Calculated properties

Crystal	Space group	Functional	Remark	Formation energy [eV per atom]
Ca2Ni	Pnma	HSE06 hybrid DFT	doubtful: it includes the strain energy of another functional's geometry	-0.07
Ru2IrCo4	R3m, no. 160	DFT (PBEsol)	-	0.15
Y4HfN5	I4/m, no. 87	GAM	-	-1.09
Ba4Sb3As	P1	PET-OMat-S (machine-learned potential)	-	-0.93
Ag3Cu2	R-3m, no. 166	r2SCAN meta-GGA	-	0.10
In3GaP4	Pm-3m	HSE06 hybrid DFT	-	0.02
NbMoW4CN5	Pm, no. 6	HSE06 hybrid DFT	-	-0.33
CsRbCd2SbAs	Imm2, no. 44	r2SCAN meta-GGA	-	-0.52
Ba2LiAg3In3Ge	P-4m2, no. 115	PET-OMat-S (machine-learned potential)	doubtful: it relaxed to a cell whose proportions differ from the given one's by over 8%	-0.28
Al2AsSb	Pmc2_1, no. 26	r2SCAN meta-GGA	-	-0.42
MoTlOCl4	C2, no. 5	r²SCAN+rVV10	-	-1.43
Cu2GeSeTe2	Imm2, no. 44	SCAN+rVV10	doubtful: it includes the strain energy of another functional's geometry	-0.12